First-principles data

Task: estimate the r2SCAN with a full core hole result for an O atom (neighbours Ga at 1.86 Å (which has 4 O), Zn at 1.91 Å (4 O), Zn at 2.10 Å (5 O), Ga at 2.29 Å (5 O); 2.37 Å from the defect) at an O vacancy (charge +2; the missing O was bonded to 2 In, 1 Ga and 1 Zn; nearest metals Ga at 2.2 Å, Zn at 2.4 Å, In at 2.4 Å, In at 3.0 Å and Zn at 3.4 Å) in amorphous InGaZnO4 (1 eV broadening, energy scale calibrated to ZnO's measured peak) (remark: such values missed their lab check; a learned potential made the glass).
Answer: onset of the O K-edge absorption (where the cross-section reaches 0.25 Mb) 531.94 eV, centroid of the O K-edge absorption (over 528 to 548 eV) 538.81 eV, peak energy of the O K-edge absorption (1st of 3 peaks) 534.9 eV, peak energy of the O K-edge absorption (2nd of 3 peaks) 539.6 eV and peak energy of the O K-edge absorption (3rd of 3 peaks) 541.7 eV